Simulation summary

## CoSi [P213], off-center B on Co's site
PBEsol + defect scattering theory results
remark: not checked against measurements; only the initial slope, as a whole at.% may add far less; may not be converged with the cell's size
dρ_0/dc (c → 0): 1720 μΩ cm per at.%

## Sc-doped, O-deficient tetragonal ZrO2 (P42/nmc) with Sc on 6.25% of cation sites and compensating vacancies on 1.56% of O sites, stress-free, one quasi-random Zr30Sc2O63 cell
PBEsol results
remark: not checked against measurements
orientationally averaged ε_∞: 5.54

## reaction CH3C(CH2)CH2* → tmm* + H* on Al-terminated θ-CuAl2(001), tmm: trimethylenemethane
rev-vdW-DF2 results
remark: this method missed its lab check
activation energy (E_a) relative to the adsorbed reactant state: 1.03 eV

## single gas-phase pair of neutral He and In atoms, lowest electronic state found, the interaction energy over the bare nuclei's repulsion
scalar-relativistic r²SCAN results
remark: not checked against measurements
screening function at an interatomic distance of 0.7 Å: 0.0415
screening function at an interatomic distance of 0.8 Å: 0.0305
screening function at an interatomic distance of 0.9 Å: 0.0223
screening function at an interatomic distance of 1 Å: 0.0162
screening function at an interatomic distance of 1.1 Å: 0.0117
screening function at an interatomic distance of 1.2 Å: 0.00849

## wurtzite GaN [P63mc, #186], Be at the Ga position, in its lowest form at each charge
HSE06 results
remark: not checked against measurements
hydrostatic strain-induced shift in formation energy for charge state q = -1 at ΔV/V = -1.5%, with E_F at the valence band maximum: -134 meV
hydrostatic strain-induced shift in formation energy for charge state q = -1 at ΔV/V = +1.5%, with E_F at the valence band maximum: 124 meV
strain-induced shift in formation energy under -2% in-plane biaxial strain on (001), q = -1, E_F = E_VBM: -357 meV
strain-induced shift in formation energy under +2% in-plane biaxial strain on (001), q = -1, E_F = E_VBM: 157 meV
strain-induced shift in formation energy for charge state q = -1 with E_F at the valence band maximum, uniaxial stress along [100], ε = -1%: -94 meV
strain-induced shift in formation energy for charge state q = -1 with E_F at the valence band maximum, uniaxial stress along [100], ε = +1%: 17 meV

## (101) face of alpha-cristobalite SiO2 carrying 4.9 hydroxyls per square nanometre as single silanols, Si atom (in Cl2Si; bonded to 2 Cl, and to O of the surface) of the adsorbed product of the step O-Si(nPr)Cl2* + H → O-SiCl2* + C3H8 (earlier: Si(nPr)Cl3 binds at O-H and loses Cl as HCl), coverage 0.61 per nm²
PBEsol ΔSCF on r²SCAN+rVV10 geometries results
remark: not checked against measurements; the product may have lower forms
core-level Si 2p3/2 binding-energy shift (relative to Si bonded to C and 3 Cl in gaseous Si(nPr)Cl3): -0.10 eV

## gas-phase dissociation SiH2(NEt2)⁺ → SiH(NEt2) + H⁺
ωB97M-V//ωB97X-D3(BJ) results
remark: not checked against measurements
fragmentation energy at 0 K: 9.44 eV

## amorphous In-Ga oxide (In:Ga = 1:5), O atom (bonded to 1 In and 2 Ga; 4.00 Å from the defect) at interstitial H (charge -1; as H on metal; nearest metals Ga at 1.7 Å, In at 2.3 Å, Ga at 2.5 Å, In at 2.8 Å and In at 3.1 Å)
LAK on r²SCAN geometries results
remark: such values missed their lab check; a learned potential made the glass; usually not the lowest form at this charge
¹⁷O quadrupolar coupling constant C_Q: 3.99 MHz

## *SiBrCH3 → *SiCH3 + *Br on t-MoSi2(112) (tetragonal phase, Si-terminated)
harmonic transition-state theory on rev-vdW-DF2 results
remark: this method missed its lab check on barriers; the surface itself rearranges
log10 of the reverse rate constant in s⁻¹ at 300 °C, per site at unit coverages: 7.5

## *CH2CH + *O → *CH2C + *OH on Mo(110)
harmonic transition-state theory on r²SCAN+rVV10//rev-vdW-DF2 results
remark: the same calculation in rev-vdW-DF2 missed its lab check on barriers
log10 of the site-normalized forward rate constant in s⁻¹ at unit coverages, 200 °C: -2.4
log10 of the site-normalized forward rate constant in s⁻¹ at unit coverages, 300 °C: 0.3
log10 of the site-normalized forward rate constant in s⁻¹ at unit coverages, 400 °C: 2.2
log10 of the reverse rate constant in s⁻¹ at 300 °C, per site at unit coverages: 8.0

## monoclinic HfO2 [P21/c, #14], Au at the Hf position, net spin 0 μB at charge -3 and 1 μB at charge -4
DD-r²SCAN results
remark: it has rearranged away from the named sites; one charge is never the lowest (negative U); such barriers missed their lab check, and real ones can be far lower
classical barrier to electron trapping by the defect in charge state -3, from configuration-coordinate curves: 0.19 eV

## Mg-substituted Pbca ZrO2 (antipolar orthorhombic), Mg/(all cations) = 6.25%, compensating O vacancy site fraction = 3.12%, stress-free, one quasi-random Zr30Mg2O62 cell
r²SCAN results
remark: not checked against measurements
smallest of the three pseudocubic lattice parameters: 5.050 angstrom
intermediate pseudo-cubic cell parameter: 5.122 angstrom
longest pseudocubic lattice parameter: 5.229 angstrom

## HfO2, tetragonal, S.G. P42/nmc, cation sites 6.25% Ca and 6.25% Mo, stress-free, one quasi-random Hf28Ca2Mo2O64 cell
HSE06 on r²SCAN+rVV10 geometries results
remark: the same calculation in r2SCAN+rVV10 missed its lab check; the tetragonal cell is distorted, and is tetragonal only on average
energy relative to the polar orthorhombic Pca2_1 phase: -5.7 meV per formula unit

## bare Ru(0001) versus amorphous SiO2 with 4.1 OH per nm², initial uptake of tricarbonyl(trimethylenemethane)ruthenium after the inhibitor N,N-dimethylaniline (100 Pa; a full layer wherever it stays), precursor at 10 Pa
transition-state theory on rev-vdW-DF2//r²SCAN+rVV10 (no better than guessing on published processes) results
remark: this method missed its lab check on sticking probabilities; first steps on ideal surfaces, not a film's selectivity; one patch of a glass that a learned potential made; the reference surface relaxed to a lower form; the slab has a lower form; this approach missed its lab check on selectivity; uptake on Ru(0001) is rough
log10[uptake rate on Ru(0001) / uptake rate on SiO2] at 150 °C: -8.1

## single gas-phase pair of neutral Sr and Sb atoms, lowest electronic state found, relative to the separate atoms
scalar-relativistic LDA results
remark: not checked against measurements
energy relative to the separated atoms at R = 2.2 Å: 1.117 eV
energy relative to the separated atoms at R = 2.4 Å: -0.428 eV
energy relative to the separated atoms at R = 2.6 Å: -1.334 eV
energy relative to the separated atoms at R = 2.8 Å: -1.708 eV

## amorphous In-Ga-Zn-O (In:Ga:Zn = 4:2:3), O atom (bonded to 3 In and 1 Zn; 2.88 Å from the defect) at an O vacancy holding one H (charge +1; as H on metal; the missing O was bonded to 2 In and 2 Ga; nearest metals Ga at 1.8 Å, Ga at 2.1 Å, In at 2.5 Å, In at 2.5 Å and Zn at 3.2 Å)
LAK on r²SCAN geometries results
remark: such values missed their lab check; a learned potential made the glass
¹⁷O quadrupolar coupling constant C_Q: -1.98 MHz